First-principles data

AuLiI2 [R-3m]
functional: r2SCAN meta-GGA
non-SOC r2SCAN band gap: 2.53 eV